Computed values

r2SCAN+rVV10 with HSE06 band edges predicts that Pnma SrH2(001) on F-43m ZnS(111)B, fit 4 has a VBO (film relative to the substrate) of -0.721 eV and a CBO (film relative to the substrate) of 0.0853 eV.